First-principles data

r2SCAN predicts that Hf8RhCu3 in P4/mmm has a resistivity times mean free path along worst axis of 71.2 ×10⁻¹⁶ Ω m². r2SCAN gives ordered W₀.₂₅Mo₀.₇₅B in Imm2, orthorhombic a resistivity times mean free path along worst axis of 14.6 ×10⁻¹⁶ Ω m². r2SCAN gives Cr₃NPt in P-4m2, tetragonal a resistivity times mean free path along worst axis of 33.8 ×10⁻¹⁶ Ω m². r2SCAN predicts that Cu₂Pd₃Si in Cmmm, orthorhombic has a resistivity times mean free path along worst axis of 15.7 ×10⁻¹⁶ Ω m². r2SCAN predicts that Ca3Au6Zn5 in Pmmn has a resistivity times mean free path along worst axis of 29.7 ×10⁻¹⁶ Ω m². r2SCAN predicts that B₃Cr₃Ir in Cmcm, orthorhombic has a resistivity times mean free path along worst axis of 247 ×10⁻¹⁶ Ω m². r2SCAN gives B₄Co₂La₂Rh₃ in Fmmm, orthorhombic a resistivity times mean free path along worst axis of 45.8 ×10⁻¹⁶ Ω m². r2SCAN+rVV10 predicts that AuCuTe₄ in P2/c, monoclinic has a resistivity times mean free path along worst axis of 301 ×10⁻¹⁶ Ω m². r2SCAN gives SmNi2Si2 in I4/mmm a resistivity times mean free path along worst axis of 11.9 ×10⁻¹⁶ Ω m². r2SCAN predicts that C₄Nb₆Rh in Cmcm, orthorhombic has a resistivity times mean free path along worst axis of 37.7 ×10⁻¹⁶ Ω m². r2SCAN predicts that PbPd₂Tb₂ in P4/mbm, tetragonal has a resistivity times mean free path along worst axis of 19.4 ×10⁻¹⁶ Ω m². r2SCAN predicts that LaAu5Al2 in Immm has a resistivity times mean free path along worst axis of 18.6 ×10⁻¹⁶ Ω m².